First-principles data

zinc blende AlN with B on 4.17% of the cation sites and La on 4.17% of the cation sites, stress-free, one quasi-random Al44B2La2N48 cell by r2SCAN+rVV10 -> unit-cell volume per cation site 21.08 Å³